Computed values

reaction Ru(dmpd)2* → Ru(dmpd)* + dmpd* on Ru(0001), dmpd: 2,4-dimethylpentadienyl / harmonic transition-state theory on r²SCAN+rVV10//rev-vdW-DF2 (remark: the same calculation in rev-vdW-DF2 missed its lab check on barriers; the saddle is mainly another motion than the bond's breaking; further bonds break past the saddle) / log10 of the forward rate constant in s⁻¹ (200 °C): 4.4 / log10 of the forward rate constant in s⁻¹ (300 °C): 6.0 / log10 of the forward rate constant in s⁻¹ (400 °C): 7.1 / log10 of the backward rate constant in s⁻¹ (300 °C, per site at unit coverages): -28.2 / log10 of the reaction probability per collision from the gas (300 °C): 0.0